DFT results

Crystal, Symmetry, Case, Method, Result
In4GaAs5, Imm2, -3% [100] uniaxial strain, r2SCAN, longest As bond length in the first coordination shell 2.648 angstrom; average lateral strain 0.773 %
In4PAsSb2, Pmm2, -, r2SCAN, longest As bond length in the first coordination shell 2.672 angstrom
GaAl5P5As, Cm, ε_biax = -1% in the (001) plane, r2SCAN, longest As bond length in the first coordination shell 2.432 angstrom; lattice strain Δd/d0 of the (001) planes 0.586 %
BeIn2SnAs2P2, C2, at p = 3 GPa, HSE06, longest As bond length in the first coordination shell 2.264 angstrom; (V − V0)/V0 -3.955 %
IrAsTe, Pmn21, ε_biax = -2% in the (100) plane, r2SCAN, longest As bond length in the first coordination shell 2.633 angstrom; lattice strain Δd/d0 of the (100) planes 1.400 %
CoAsO4, C2/m, +1.2% biaxial strain in the (100) plane, r2SCAN+D3(BJ), longest As bond length in the first coordination shell 1.902 angstrom; lattice strain Δd/d0 of the (100) planes -0.751 %
AsCl2Br, P1, at p = 4 GPa, HSE06+D3, longest As bond length in the first coordination shell 2.347 angstrom; (V − V0)/V0 -29.99 %
Al4P2AsSb, Amm2, +1.5% biaxial strain in the (001) plane, r2SCAN, longest As bond length in the first coordination shell 2.501 angstrom; lattice strain Δd/d0 of the (001) planes -1.458 %
Al3PAsSb, C2221, at p = 1.5 GPa, r2SCAN, longest As bond length in the first coordination shell 2.471 angstrom; (V − V0)/V0 -1.967 %
marcasite-type ruthenium diarsenide, -, +3% [001] uniaxial strain, r2SCAN, longest As bond length in the first coordination shell 2.487 angstrom; average lateral strain -0.510 %
InAl3PAs3, Pmm2, -3% uniaxial strain along [010], r2SCAN, longest As bond length in the first coordination shell 2.599 angstrom; average lateral strain 0.752 %
InGaAlVAs4, Pm, +1.6% [100] uniaxial strain, r2SCAN, longest As bond length in the first coordination shell 2.633 angstrom; average lateral strain -0.420 %